* monoclinic hafnia, H–C complex (H_i–C_O), O site with Hf coordination number 4 and average bond distance 2.20 Å, supercell moment 1 μB for charge 0, 0 μB for charge -1, metastable atomic arrangement for charge 0: HSE06 + one-dimensional multiphonon theory (remark: one charge is never the lowest (negative U); such values missed their lab check badly, and real capture can be far faster) electron capture cross-section σn at room temperature via direct multiphonon emission, defect charge q = 0 before capture 4.6e-24 cm², electron capture cross-section σn at 450 K via direct multiphonon emission, defect charge q = 0 before capture 1.2e-22 cm², electron capture coefficient Cn at room temperature by direct multiphonon capture, initial charge state 0 4.3e-17 cm³/s, local Arrhenius activation energy of the electron-capture cross-section σn at about 300 K, trap charge 0 before capture 0.18 eV